DFT results

Within Boltzmann equation in PET-MAD, on a structure that the potential relaxed and DFT didn't, La₂BiGaO₆ (#36) (temperature: 300) is found to have a BTE-calculated κ_latt in the direction of easiest heat flow at room temperature (ML interatomic potential) of 2.08 W/mK, a ratio of maximum to minimum directional lattice thermal conductivity at room temperature from the Boltzmann transport equation with a machine learning interatomic potential of 1.65 and a MLIP-BTE average phonon linewidth normalized by frequency at room temperature of 4.55 %.